First-principles data

rhombohedral Hg₂Zn₃S₃Se₂ in R3m, neutral Zn vacancy (site 1 of 3), 40-atom supercell, elemental reference states
functional: DFT-HSE06
remark: doubtful: it includes the strain energy of another functional's geometry
E_f: 3.47 eV

BaLaRu2Ge2 in P4mm, Ag substituting for Ru, 1 in 8
functional: DFT-r2SCAN
N(E) within ~0.4 eV of E_F: 0.652 states/eV per atom

monoclinic Ba₃Pd₂Cu₂ in C2/m
functional: r²SCAN+SOC
remark: doubtful: it includes the strain energy of another functional's geometry
formation energy: -0.32 eV/atom

trigonal Zr₁₀Ga₆N in P3̄1m, neutral Zr vacancy (site 3 of 3), 34-atom supercell, elemental reference states
functional: DFT-r2SCAN
E_f: 3.73 eV

A15 Mo₃Ir, Hf-on-Mo substitution, with 8.33% hafnium
functional: MVS
remark: doubtful
N(E) within ~0.4 eV of E_F: 1.065 states/eV per atom

rhombohedral LiMgH₃ in R3̄, Zn-on-Li substitution, substitution level 1/8
functional: DFT-PBEsol
calculated largest energy gap near the Fermi level: 2.704 eV
calculated E_gap (HOMO-LUMO): 0.000 eV

RhNiCuGa in F-43m
functional: DFT-r2SCAN
formation energy: -0.34 eV/atom

YFe6Si6 in P6/mmm, Sn substituting for Si (site 2 of 3), 1 in 18
functional: DFT-r2SCAN
substitutional energy: 1.20 eV

full-Heusler MnCo₂Al, Zr-on-Co substitution, substitution level 1/16
functional: DFT-r2SCAN
a: 5.765 Å
average distance from the dopant site to its 8 nearest neighbors: 2.672 Å
change in cell volume per atom: 5.603 %

rhombohedral VTi₃C₃N in R3m, (112̄0) surface plane, 6.0 Å slab
functional: DFT-PBEsol
work function Φ: 3.91 eV

CdPSe2S in C2/m, sheet, 1 layer
functional: r²SCAN+D3(BJ)-ATM
hole conductivity effective mass (directional harmonic mean): 0.553 m_e

tetragonal CsBr₂ in I4/mmm, (110) surface plane, 13.8 Å slab
functional: DFT-HSE06
electron affinity (EA): 3.08 eV